Calculated properties

SCAN predicts that NiGe2 in Cmce has a calculated band gap of 0.0 eV.
HSE06@PBE gives Al3GaMg2O8 in C2/m (biaxially strained by -2.4% in the (100) plane) a calculated smallest direct gap of 5.765 eV.
r2SCAN+D3(BJ) gives MoSeS in C2/m a volume of 19 Å³ per atom.
MACE-MPA-0 (machine-learned potential) gives YLuTa2O8 in P2 (+3% biaxial strain in the (001) plane) an energy relative to the unstrained cell of 12.20 meV/atom and a mean in-plane stress, positive in tension of 5.372 GPa.